At the r²SCAN+rVV10, for the best-conducting or the mean polarisation level, the Li-Pt compound Li5Pt2 (P4/mbm) (wavelength: 633, thickness: 10) shows a lowest plasmon excitation energy (polarization-averaged or polarized along the best-conducting direction) of 7.42 eV and a photon energy at which the interband ε2 reaches 1 for the best-conducting or the mean polarization of 0.73 eV.

According to linear response in PBEsol, the Ac-Au compound AcAu (Cmcm) has an electron-phonon mass enhancement parameter λ of 0.35.

At the the Wannier-Mott model (on r²SCAN's masses and permittivity) level, β-Cu2HgI4 shows a Wannier exciton Bohr radius aX of 21.6 angstrom and a Wannier-Mott exciton binding energy of 0.051 eV.

According to DFT (r2SCAN), NOSe2Y3 (C2/m) has a lattice thermal conductivity along the most conductive direction at room temperature (BTE, r2SCAN) of 6.57 W/m·K, a r2SCAN BTE mean free path Λ50 at 50% thermal conductivity accumulation at room temperature of 25.4 nm, a κL (avg., isotopically pure, 300 K, r2SCAN-BTE) of 4.72 W/m·K and a r2SCAN BTE 4ph share of heat-carrying phonon scattering at room temperature of 11 %.

According to DFT (r2SCAN), Cs2AuCl6 (Cmmm) has a maximum-to-median ratio of the three plasma frequency components, calculated with r2SCAN of 12.0.

At the hybrid DFT (HSE06) level, the Sr-Au-Bi compound Sr2AuBi (Fm-3m) shows a calculated Eg of 0.65 eV.

At the DFT (r2SCAN) level, the lithium thallium antimonide Li3Tl5Sb (P6_3/mcm) shows a volume of 25.4 A^3/atom.

According to PBEsol, for the best-conducting or the mean polarisation, the Ba-Pt-Al compound BaPt2Al2 (P4/nmm) (wavelength: 633, thickness: 10) (remark: above a zero of ε1 at 6.02 eV that is too damped to count) has a lowest plasmon excitation energy (polarization-averaged or polarized along the best-conducting direction) of 11.85 eV.

According to r²SCAN+rVV10, Al2MgSb2Se4 (P-3m1) (temperature: 300) has a κL along c at room temperature (r2SCAN-BTE) of 0.58 W/m·K.

At the r²SCAN with spin-orbit coupling, by independent particles and with the shift to HSE06's gap, at 589 nm level, the aluminum tungsten oxide AlWO4 (C2/m) (gap: HSE06, wavelength: 589, thickness: 500) shows a refractive index n at 589 nm with SOC (below the direct band gap) of 2.43 and a SOC-included birefringence at 589 nm (if the photon energy is less than the direct gap) of 0.542.

According to r²SCAN with independent particles and HSE06's gap, where absorption reaches 1 per μm, the zinc aluminum molybdenum oxide Zn4Al4Mo3O16 (P6_3mc) has a photon energy at which the absorption coefficient reaches 1 μm⁻¹ of 3.02 eV.

According to DFT (r2SCAN), the yttrium protactinium aluminum carbide YPaAl2C3 (Pmn2_1) has an E_form of -0.46 eV per atom.